Compound & Case & Functional & Remark & net impact-induced energy change after slab relaxation, counting departed species at rest and taking the unimpacted slab plus free projectile as zero [eV] \\
\hline
initially bare Si(100), with buckled dimers (p(2×2)), after adding 8.5 F per nm² & one impact of a neutral 25 eV Ar atom, incident along the normal, on a line that passes 0.78 Å from F 1.4 Å above the top and 0.24 Å from Si 0.1 Å below the top, slab at 0 K & PBEsol on r²SCAN geometries & not checked against measurements; one trajectory, not a mean & 5.59 \\